Calculations on Zr$_3$IrAl$_3$ [Cmcm, orthorhombic] with r2SCAN yield an interband ε2 (3 eV) of 13 and an interband ε2 (5 eV) of 9.2. Calculations on RhPt2B [Cm] with r2SCAN yield an interband ε2 (0.5 eV) of 117, an interband ε2 (0.75 eV) of 66, an interband ε2 (1 eV) of 54, an interband ε2 (1.25 eV) of 38, an interband ε2 (1.5 eV) of 27 and an interband ε2 (2 eV) of 19. Calculations on ScTi$_2$Mo [P4/mmm, tetragonal] with r2SCAN yield an interband ε2 (0.5 eV) of 66, an interband ε2 (0.75 eV) of 44, an interband ε2 (1 eV) of 34, an interband ε2 (1.25 eV) of 25, an interband ε2 (1.5 eV) of 22 and an interband ε2 (2 eV) of 22. With r2SCAN, we obtain for LaNi$_5$Cu$_7$ [Imm2, orthorhombic] an interband ε2 (3 eV) of 14 and an interband ε2 (5 eV) of 6.6. With r2SCAN, we obtain for Zr$_2$Ir$_2$Al [Immm, orthorhombic] an interband ε2 (3 eV) of 15 and an interband ε2 (5 eV) of 12. With r2SCAN, we obtain for YPd2Au8 [C2/m] an interband ε2 (3 eV) of 11 and an interband ε2 (5 eV) of 6.3. With r2SCAN, we obtain for Y3Sc4S8 [C2/m] an interband ε2 (3 eV) of 0.88 and an interband ε2 (5 eV) of 5.4. With r2SCAN, we obtain for Sr2NiSbN [P4/mmm] an interband ε2 (0.5 eV) of 3.2, an interband ε2 (0.75 eV) of 3.8, an interband ε2 (1 eV) of 3.8, an interband ε2 (1.25 eV) of 4.0, an interband ε2 (1.5 eV) of 2.9 and an interband ε2 (2 eV) of 3.6. Calculations on Ni$_8$Ru [I4/mmm, tetragonal] with r2SCAN yield an interband ε2 (3 eV) of 13 and an interband ε2 (5 eV) of 4.7. Calculations on Sc2SiP [Cmcm] with r2SCAN yield an interband ε2 (0.5 eV) of 18, an interband ε2 (0.75 eV) of 15, an interband ε2 (1 eV) of 14, an interband ε2 (1.25 eV) of 15, an interband ε2 (1.5 eV) of 15 and an interband ε2 (2 eV) of 13. With r2SCAN, we obtain for Pd2RhSe4 [P-1] an interband ε2 (0.5 eV) of 51, an interband ε2 (0.75 eV) of 39, an interband ε2 (1 eV) of 28, an interband ε2 (1.25 eV) of 25, an interband ε2 (1.5 eV) of 24 and an interband ε2 (2 eV) of 20. With r2SCAN, we obtain for SrCu$_5$Al$_7$ [Imm2, orthorhombic] an interband ε2 (0.5 eV) of 55, an interband ε2 (0.75 eV) of 48, an interband ε2 (1 eV) of 33, an interband ε2 (1.25 eV) of 35, an interband ε2 (1.5 eV) of 34 and an interband ε2 (2 eV) of 31.